{"formula": "K2BiNbO6 (potassium bismuth niobium oxide)", "sg": "Amm2", "xc": "r2SCAN meta-GGA", "V/N [Å³ per atom]": 13.8}
{"formula": "NbNi5I2 (niobium nickel iodide)", "sg": "I4/mmm", "xc": "r²SCAN+rVV10", "V/N [Å³ per atom]": 17.5}
{"formula": "KAgF6 (potassium silver fluoride)", "sg": "R-3", "xc": "r2SCAN meta-GGA", "V/N [Å³ per atom]": 14.4}
{"formula": "Ba2LaPuO6 (barium lanthanum plutonium oxide)", "sg": "P21/c", "xc": "r2SCAN meta-GGA", "V/N [Å³ per atom]": 17.4}